Relaxed structures from a DFT study of interstitial Na at the C core of the 90° Shockley partial in SiC (F-43m)

They can include metastable forms and reference structures, such as a clean host or a free molecule. Learned potentials proposed many of the starting structures, and made any amorphous part.

The defect in the dipole's cell (C288NaSi288, charge -3), relaxed in r2SCAN:
577
Lattice="15.0888 -15.1411 0.0158 16.9147 15.1411 -0.0209 0 0 12.3218" pbc="T T T"
C 8.445 -7.877 0.011
C 19.137 -7.872 0.005
Si 15.603 -7.254 0.007
Si 20.907 -7.25 0.005
C 15.628 -5.372 0.01
C 20.922 -5.386 0.012
Si 22.696 -4.777 0.023
Si 6.603 -4.697 0.007
Si 12.085 -4.715 0.003
Si 17.41 -4.74 0.009
C 17.489 -2.86 0.016
C 22.747 -2.905 0.03
C 27.876 -2.928 0.008
C 6.528 -2.803 0.004
C 12.181 -2.828 0.004
Si 2.885 -2.197 0.007
Si 14.014 -2.203 0.008
Si 19.274 -2.238 0.008
C 2.631 -0.308 0.029
C 14.265 -0.319 0.01
Si 21.203 0.182 0.005
Si 0.829 0.32 0.001
Si 16.059 0.316 0.006
Si 6.058 0.362 0.014
C 21.656 2.143 0
C 16.27 2.206 0.006
C 27.305 2.162 0.005
C 11.07 2.342 -0.005
Si 18.073 2.832 0.005
Si 29.068 2.835 -0.008
Si 12.826 2.893 0.003
C 18.156 4.73 0.002
C 23.554 4.705 0.022
C 12.87 4.762 0.006
Si 25.365 5.342 -0.004
Si 14.636 5.371 0.003
Si 19.951 5.351 0.005
C 9.344 7.246 -0.004
C 14.642 7.252 0.002
C 19.97 7.253 -0.001
Si 11.109 7.856 0.015
Si 16.407 7.883 -0.004
Si 21.758 7.888 0.002
C 11.09 9.718 0.038
C 16.373 9.772 -0.01
C 21.734 9.791 -0.009
Si 12.84 10.35 0.002
Si 18.136 10.406 -0.013
Si 14.497 12.903 -0.016
Si 24.518 -2.31 0.133
C 19.406 -0.349 0.052
Si 10.908 0.493 0.141
Si 23.576 2.804 0.089
C 25.082 -0.489 0.549
Si 8.815 0.503 1.166
C 26.618 -0.492 1.307
C 13.076 -12.934 1.546
Si 14.83 -12.292 1.548
C 14.747 -10.405 1.547
C 20.036 -10.366 1.531
Si 11.136 -9.803 1.545
Si 16.511 -9.767 1.547
C 11.129 -7.889 1.543
C 16.491 -7.886 1.547
C 21.779 -7.882 1.541
Si 12.926 -7.253 1.548
Si 18.26 -7.247 1.546
C 12.955 -5.357 1.55
C 18.282 -5.372 1.548
C 7.548 -5.299 1.544
Si 20.058 -4.752 1.549
Si 9.365 -4.663 1.51
C 20.128 -2.875 1.548
C 9.403 -2.737 1.45
Si 26.971 -2.33 1.539
Si 11.328 -2.154 1.528
C 22.11 -0.394 1.51
Si 30.222 0.312 1.519
C 3.269 2.229 1.531
C 13.643 2.217 1.546
C 8.449 2.319 1.467
Si 26.283 2.726 1.54
Si 15.423 2.844 1.548
Si 20.778 2.802 1.544
Si 4.989 2.907 1.516
Si 10.204 2.945 1.527
C 15.498 4.735 1.544
C 20.844 4.713 1.546
C 26.25 4.666 1.529
C 10.223 4.796 1.539
Si 6.702 5.405 1.51
Si 11.995 5.379 1.544
Si 17.279 5.363 1.542
C 17.296 7.257 1.538
C 22.667 7.256 1.544
Si 13.756 7.867 1.544
Si 19.076 7.888 1.537
C 13.727 9.742 1.543
C 19.048 9.786 1.531
Si 15.475 10.389 1.532
Si 20.826 10.429 1.53
C 15.393 12.274 1.521
Si 17.128 12.927 1.522
C 16.925 14.819 1.523
Si 23.55 -7.289 1.551
Si 7.544 -7.231 1.554
C 23.544 -5.445 1.559
Si 25.293 -4.83 1.613
Si 14.758 -4.731 1.55
C 3.833 -2.813 1.551
C 14.851 -2.844 1.558
Si 21.906 -2.28 1.555
Si 16.658 -2.207 1.558
Si 5.617 -2.145 1.566
C 5.346 -0.256 1.612
C 11.744 -0.301 1.594
C 16.846 -0.321 1.57
Si 3.494 0.344 1.562
Si 13.487 0.324 1.569
Si 18.638 0.313 1.57
C 24.391 2.112 1.647
C 18.935 2.202 1.551
Si 22.649 5.335 1.567
C 11.995 7.242 1.552
C 25.264 -2.985 1.689
Si 23.89 0.228 1.803
C 9.087 -0.28 2.892
Si 27.424 0.263 2.938
Si 8.598 -2.109 3.022
C 29.308 -0.338 3.001
Si 21.316 0.262 3.045
Si 7.584 2.949 3.016
C 7.584 4.803 3.044
Si 14.478 12.913 3.046
C 15.73 -12.926 3.087
Si 17.475 -12.283 3.091
C 12.057 -10.422 3.083
C 17.402 -10.401 3.087
Si 13.838 -9.78 3.085
Si 19.155 -9.755 3.082
C 8.441 -7.886 3.09
C 13.823 -7.889 3.085
C 19.133 -7.886 3.085
Si 15.605 -7.253 3.086
Si 20.896 -7.269 3.083
Si 10.236 -7.231 3.081
C 15.637 -5.368 3.088
C 20.901 -5.416 3.089
C 10.252 -5.308 3.07
Si 22.668 -4.844 3.093
Si 12.073 -4.707 3.088
Si 17.422 -4.731 3.088
Si 6.655 -4.639 3.09
C 22.67 -3.022 3.091
C 27.862 -2.908 3.085
C 12.148 -2.81 3.101
C 17.518 -2.85 3.09
C 6.646 -2.672 3.09
Si 2.88 -2.199 3.086
Si 14.005 -2.193 3.102
Si 19.307 -2.222 3.088
C 2.643 -0.307 3.087
C 14.259 -0.314 3.131
C 19.512 -0.335 3.082
Si 0.848 0.323 3.071
Si 10.86 0.347 3.094
Si 16.052 0.32 3.116
C 11.013 2.239 3.063
C 16.271 2.212 3.092
C 21.652 2.155 3.102
C 27.258 2.163 3.051
C 5.827 2.353 3.068
Si 18.074 2.844 3.089
Si 29.044 2.82 3.053
Si 12.791 2.851 3.08
C 12.851 4.734 3.083
C 18.158 4.739 3.084
C 23.547 4.681 3.118
Si 25.351 5.326 3.077
Si 9.348 5.401 3.075
Si 14.625 5.359 3.083
Si 19.956 5.357 3.085
C 14.637 7.241 3.082
C 9.343 7.253 3.083
C 19.979 7.266 3.078
Si 11.113 7.848 3.097
Si 16.404 7.877 3.078
Si 21.771 7.905 3.08
C 11.097 9.7 3.116
C 16.371 9.766 3.072
C 21.765 9.829 3.071
Si 12.835 10.355 3.083
Si 18.134 10.402 3.07
C 18.041 12.293 3.061
Si 24.352 -2.347 3.243
Si 6.023 0.502 3.215
Si 23.528 2.752 3.177
C 23.847 -0.513 3.684
Si 8.112 0.51 4.252
C 22.305 -0.502 4.417
C 26.761 -0.382 4.505
C 13.052 -12.94 4.613
Si 14.819 -12.299 4.623
C 14.741 -10.41 4.625
C 20.035 -10.361 4.631
Si 11.152 -9.781 4.624
Si 16.508 -9.77 4.626
C 11.139 -7.876 4.62
C 16.489 -7.887 4.627
C 21.781 -7.878 4.624
Si 23.551 -7.279 4.639
Si 7.544 -7.233 4.632
Si 12.933 -7.248 4.623
Si 18.258 -7.248 4.626
C 12.964 -5.356 4.623
C 18.283 -5.374 4.629
C 23.547 -5.428 4.645
C 7.548 -5.303 4.629
Si 20.058 -4.759 4.628
Si 9.362 -4.667 4.62
Si 14.768 -4.728 4.629
C 20.13 -2.889 4.629
C 3.816 -2.831 4.62
C 14.872 -2.846 4.631
C 9.395 -2.739 4.619
Si 21.905 -2.327 4.618
Si 26.967 -2.275 4.61
Si 16.683 -2.203 4.631
Si 5.583 -2.147 4.626
C 16.914 -0.319 4.636
Si 3.433 0.336 4.645
Si 18.72 0.314 4.625
Si 30.172 0.307 4.561
C 3.263 2.23 4.621
C 13.629 2.222 4.627
C 18.942 2.207 4.627
C 8.44 2.322 4.551
Si 15.417 2.847 4.626
Si 20.77 2.815 4.628
Si 26.343 2.805 4.62
Si 4.986 2.913 4.62
Si 10.198 2.901 4.601
C 15.495 4.737 4.625
C 20.841 4.72 4.627
C 26.283 4.71 4.611
C 10.219 4.768 4.611
Si 22.645 5.341 4.638
Si 6.704 5.405 4.596
Si 11.99 5.368 4.625
Si 17.277 5.364 4.623
C 11.993 7.232 4.632
C 17.294 7.256 4.619
C 22.665 7.261 4.622
Si 13.755 7.862 4.622
Si 19.074 7.883 4.618
C 13.726 9.737 4.617
C 19.045 9.779 4.61
Si 15.471 10.392 4.608
Si 20.821 10.421 4.609
C 15.385 12.283 4.592
Si 17.123 12.929 4.595
C 16.909 14.823 4.579
Si 25.305 -4.826 4.671
C 25.284 -2.976 4.71
Si 11.284 -2.156 4.657
C 5.173 -0.283 4.681
C 11.551 -0.269 4.7
Si 13.41 0.339 4.656
C 24.562 2.141 4.713
Si 25.003 0.251 4.897
C 7.828 -0.283 5.961
Si 27.582 0.258 6.047
C 10.267 -5.331 6.149
C 27.862 -2.923 6.145
Si 8.324 -2.138 6.094
C 19.617 -0.337 6.117
C 29.382 -0.342 6.111
Si 21.51 0.254 6.083
C 21.691 2.157 6.141
C 27.282 2.157 6.144
C 5.878 2.258 6.144
Si 29.053 2.828 6.143
Si 7.593 2.936 6.104
C 7.583 4.792 6.13
Si 18.136 10.406 6.148
C 18.042 12.297 6.139
Si 14.482 12.904 6.13
C 15.721 -12.927 6.165
Si 17.467 -12.282 6.17
C 12.061 -10.416 6.164
C 17.401 -10.396 6.167
Si 13.84 -9.776 6.166
Si 19.153 -9.737 6.163
C 8.443 -7.882 6.171
C 13.823 -7.884 6.166
C 19.139 -7.867 6.166
Si 10.24 -7.241 6.16
Si 15.608 -7.25 6.168
Si 20.908 -7.246 6.165
C 15.64 -5.365 6.17
C 20.927 -5.377 6.171
Si 22.701 -4.777 6.187
Si 6.604 -4.696 6.168
Si 12.086 -4.714 6.163
Si 17.427 -4.729 6.17
C 22.756 -2.899 6.187
C 6.528 -2.803 6.165
C 12.183 -2.827 6.163
C 17.529 -2.845 6.17
Si 2.884 -2.197 6.167
Si 14.017 -2.2 6.166
Si 19.331 -2.217 6.168
C 2.63 -0.308 6.189
C 14.266 -0.316 6.166
Si 0.827 0.321 6.159
Si 16.061 0.323 6.156
Si 6.059 0.362 6.176
C 16.271 2.213 6.164
C 11.069 2.343 6.158
Si 18.076 2.841 6.164
Si 23.545 2.76 6.197
Si 12.824 2.896 6.166
C 18.156 4.736 6.164
C 23.552 4.69 6.172
C 12.869 4.764 6.168
Si 19.953 5.349 6.166
Si 25.355 5.333 6.156
Si 9.349 5.391 6.151
Si 14.634 5.374 6.165
C 9.343 7.245 6.161
C 14.641 7.253 6.164
C 19.971 7.253 6.161
Si 11.111 7.848 6.173
Si 16.406 7.884 6.159
Si 21.758 7.89 6.16
C 11.092 9.704 6.19
C 16.372 9.772 6.151
C 21.734 9.793 6.151
Si 12.835 10.351 6.153
Si 24.533 -2.323 6.305
Si 10.904 0.495 6.304
C 25.074 -0.497 6.665
Si 8.815 0.504 7.33
C 26.622 -0.502 7.426
C 9.404 -2.736 7.61
C 8.449 2.32 7.63
C 13.067 -12.937 7.695
Si 14.824 -12.294 7.704
C 14.746 -10.406 7.705
C 20.036 -10.364 7.692
Si 11.138 -9.802 7.705
Si 16.511 -9.767 7.707
C 11.132 -7.887 7.704
C 16.493 -7.884 7.707
C 21.779 -7.877 7.701
Si 12.929 -7.251 7.708
Si 23.547 -7.28 7.716
Si 7.546 -7.229 7.711
Si 18.263 -7.243 7.708
C 12.959 -5.355 7.708
C 18.29 -5.367 7.71
C 23.543 -5.434 7.726
C 7.55 -5.297 7.704
Si 9.367 -4.662 7.669
Si 14.763 -4.729 7.708
Si 20.068 -4.741 7.715
C 20.151 -2.865 7.714
C 3.832 -2.813 7.712
C 14.86 -2.842 7.711
Si 21.94 -2.256 7.732
Si 26.97 -2.335 7.688
Si 11.329 -2.153 7.687
Si 16.673 -2.205 7.705
Si 5.617 -2.145 7.727
C 22.184 -0.378 7.684
C 16.887 -0.32 7.682
Si 3.492 0.344 7.721
Si 13.489 0.326 7.725
Si 18.704 0.306 7.652
Si 30.195 0.309 7.657
C 3.268 2.23 7.692
C 13.644 2.219 7.706
C 18.954 2.197 7.695
Si 26.282 2.728 7.691
Si 15.424 2.846 7.706
Si 20.798 2.788 7.705
Si 4.989 2.908 7.677
Si 10.203 2.946 7.689
C 15.498 4.736 7.706
C 20.853 4.705 7.704
C 26.256 4.671 7.689
C 10.223 4.796 7.702
Si 22.654 5.341 7.709
Si 6.702 5.409 7.67
Si 11.995 5.38 7.707
Si 17.28 5.363 7.705
C 11.994 7.243 7.715
C 17.296 7.258 7.7
C 22.668 7.26 7.7
Si 13.754 7.87 7.704
Si 19.076 7.887 7.698
C 13.723 9.746 7.699
C 19.047 9.786 7.692
Si 15.471 10.392 7.689
Si 20.826 10.429 7.691
C 15.386 12.277 7.672
Si 17.121 12.928 7.676
C 16.909 14.82 7.669
Si 25.3 -4.842 7.765
C 25.285 -3.023 7.825
C 5.345 -0.256 7.772
C 11.745 -0.3 7.753
C 24.408 2.134 7.761
Si 24.006 0.234 7.977
C 9.089 -0.279 9.055
Si 27.421 0.245 9.095
C 15.725 -12.927 9.244
C 12.059 -10.425 9.243
C 17.402 -10.401 9.247
Si 13.839 -9.782 9.245
Si 19.156 -9.753 9.242
C 13.822 -7.89 9.246
C 19.136 -7.883 9.246
Si 15.604 -7.256 9.247
Si 20.902 -7.257 9.244
Si 10.242 -7.224 9.241
C 15.632 -5.372 9.247
C 10.255 -5.303 9.23
Si 12.076 -4.704 9.247
Si 17.417 -4.737 9.249
C 17.504 -2.858 9.246
C 27.867 -2.908 9.242
Si 2.876 -2.199 9.245
Si 8.599 -2.108 9.182
C 2.637 -0.307 9.243
C 19.436 -0.35 9.193
C 29.321 -0.338 9.153
Si 21.237 0.183 9.214
Si 0.837 0.322 9.224
Si 16.075 0.315 9.25
C 11.014 2.239 9.224
C 16.279 2.207 9.244
C 27.262 2.156 9.206
C 5.826 2.354 9.229
Si 18.083 2.83 9.24
Si 29.045 2.812 9.209
Si 12.792 2.851 9.241
Si 7.583 2.951 9.177
C 12.851 4.735 9.246
C 18.163 4.73 9.242
C 7.584 4.805 9.205
Si 25.372 5.346 9.235
Si 9.348 5.404 9.236
Si 14.625 5.359 9.245
Si 19.96 5.352 9.242
C 14.635 7.243 9.243
C 9.342 7.257 9.244
C 19.98 7.263 9.237
Si 16.403 7.879 9.239
Si 21.772 7.904 9.239
C 16.368 9.769 9.231
C 21.765 9.829 9.231
Si 12.834 10.357 9.242
Si 18.131 10.403 9.229
C 18.037 12.294 9.219
Si 14.481 12.916 9.202
Si 17.472 -12.283 9.25
C 8.448 -7.874 9.25
C 20.911 -5.401 9.254
Si 22.679 -4.791 9.264
Si 6.655 -4.639 9.251
C 22.709 -2.952 9.276
C 12.151 -2.808 9.258
C 6.646 -2.672 9.251
Si 14.01 -2.193 9.254
Si 19.293 -2.239 9.253
C 14.274 -0.315 9.276
Si 10.864 0.347 9.254
C 21.667 2.147 9.267
Si 23.587 2.834 9.269
C 23.561 4.722 9.269
Si 11.112 7.852 9.26
C 11.098 9.702 9.28
Si 24.439 -2.28 9.373
Si 6.022 0.503 9.375
C 24.469 -0.483 9.541
Si 8.111 0.511 10.412
C 26.962 -0.404 10.75
Si 30.175 0.303 10.724
C 8.44 2.323 10.711
C 16.913 14.823 10.74
C 13.052 -12.943 10.776
Si 14.817 -12.302 10.784
C 14.74 -10.414 10.787
C 20.035 -10.36 10.792
Si 11.166 -9.768 10.785
Si 16.506 -9.775 10.787
C 11.146 -7.867 10.781
C 16.482 -7.896 10.788
C 21.783 -7.874 10.785
Si 18.25 -7.259 10.787
Si 23.551 -7.268 10.798
Si 7.546 -7.229 10.793
Si 12.936 -7.244 10.784
C 12.963 -5.354 10.783
C 18.262 -5.397 10.791
C 23.551 -5.415 10.807
C 7.549 -5.301 10.79
Si 20.031 -4.781 10.793
Si 25.308 -4.806 10.835
Si 9.363 -4.665 10.78
Si 14.763 -4.73 10.789
C 20.076 -2.947 10.8
C 3.814 -2.832 10.78
C 14.861 -2.848 10.789
C 9.397 -2.738 10.78
Si 21.841 -2.313 10.805
Si 27.008 -2.287 10.791
Si 11.288 -2.155 10.816
Si 16.668 -2.211 10.787
Si 5.582 -2.147 10.786
C 21.671 -0.579 10.789
C 5.171 -0.283 10.84
C 16.887 -0.327 10.789
Si 3.429 0.336 10.803
Si 13.424 0.335 10.81
Si 18.682 0.293 10.781
Na 23.008 0.921 10.79
C 3.261 2.23 10.78
C 13.634 2.219 10.785
C 18.939 2.191 10.786
Si 15.423 2.84 10.783
Si 20.762 2.813 10.791
Si 26.397 2.834 10.786
Si 4.985 2.914 10.78
Si 10.199 2.902 10.762
C 15.497 4.732 10.783
C 20.843 4.721 10.787
C 26.306 4.735 10.773
C 10.219 4.769 10.771
Si 22.645 5.346 10.799
Si 6.704 5.408 10.756
Si 11.99 5.37 10.788
Si 17.28 5.358 10.781
C 11.992 7.236 10.796
C 17.295 7.253 10.778
C 22.666 7.262 10.784
Si 13.754 7.864 10.784
Si 19.074 7.882 10.777
C 13.725 9.739 10.78
C 19.044 9.779 10.769
Si 15.471 10.394 10.77
Si 20.821 10.42 10.77
C 15.385 12.284 10.755
Si 17.123 12.93 10.756
C 25.307 -2.957 10.882
C 11.562 -0.27 10.858
C 24.656 2.216 10.885
Si 25.249 0.2 10.987
C 7.827 -0.283 12.12
C 15.72 -12.928 12.328
Si 17.466 -12.284 12.331
C 12.067 -10.412 12.328
C 17.4 -10.399 12.329
Si 13.843 -9.775 12.329
Si 19.152 -9.74 12.325
C 13.821 -7.885 12.328
Si 10.242 -7.238 12.321
C 10.267 -5.329 12.311
Si 8.324 -2.138 12.255
C 29.436 -0.343 12.308
Si 27.661 0.267 12.278
C 5.878 2.258 12.304
Si 7.593 2.937 12.264
C 7.583 4.793 12.29
Si 9.35 5.392 12.309
C 18.043 12.297 12.302
